{"compound": "KInTi₂O₆", "space_group": "C2/c", "method": "r²SCAN", "Ti–O nearest-neighbor distance [Å]": 1.77, "In–O nearest-neighbor distance [Å]": 2.14, "K–O nearest-neighbor distance [Å]": 2.72}
{"compound": "Ta₄Nb₃Rh", "space_group": "P4/mmm", "method": "r²SCAN", "remark": "metallic, and in good metals electrons carry most of the heat", "ratio of bulk to shear moduli (K/G)": 3.68, "longitudinal sound velocity vL [km s⁻¹]": 4.60, "transverse sound velocity [km s⁻¹]": 2.05, "mean sound velocity vm [km s⁻¹]": 2.32, "ΘD [K]": 266, "minimum lattice thermal conductivity [W m-1 K-1]": 0.72}
{"compound": "Cu₁₂GaGe₃", "space_group": "P4/mmm", "method": "r²SCAN", "mean Bader effective charge QB of Cu [e]": 0.01, "mean Bader effective charge QB of Ga [e]": 0.24, "mean Bader effective charge QB of Ge [e]": -0.11}
{"compound": "C6H4N2S4", "space_group": "P21/c", "method": "r²SCAN+rVV10", "electron effective mass along a direction 22° from [101] [m_0]": 1.4, "electron effective mass along the b axis [m_0]": 2.4, "electron effective mass along a direction 30° from [101̄] [m_0]": 3.0}
{"compound": "MnP-type rhodium monoarsenide", "method": "r²SCAN", "ε2 at 3 eV excluding the intraband (Drude) term": 15, "ε2 at 5 eV excluding the intraband (Drude) term": 15}
{"compound": "NaGeNbO₅", "space_group": "C2/c", "method": "r²SCAN", "Ge–O nearest-neighbor distance [Å]": 1.75, "Nb–O nearest-neighbor distance [Å]": 1.94, "Na–O nearest-neighbor distance [Å]": 2.33}
{"compound": "Ra₂AgScO₄", "space_group": "P4/mmm", "method": "r²SCAN", "energy above the ground-state hull [meV per atom]": 0.0, "E_coh per atom [eV atom⁻¹]": 5.28, "ρ [g/cm^3]": 7.51, "energy of formation including the spin-orbit interaction [eV atom⁻¹]": -2.629}
{"compound": "ZrNiRhSi₂", "space_group": "I4̄m2", "method": "r²SCAN", "plasma energy ħω_p [eV]": 4.23, "rms band velocity at the Fermi level [×10⁵ m/s]": 4.54, "bulk resistivity × electron mean free path [×10⁻¹⁶ Ω m²]": 14.4, "ħω_p,min [eV]": 3.35, "maximum plasma frequency [eV]": 5.59, "ρλ product along the best axis [×10⁻¹⁶ Ω m²]": 9.14}